Within SevenNet-0 (machine-learned potential), Sr2Ge (Fm-3m) (-1.5% uniaxial strain along [111], other dimensions held) is found to have an E_strain of 0.841 meV atom⁻¹ and a uniaxial stress (tension positive) of -0.485 GPa.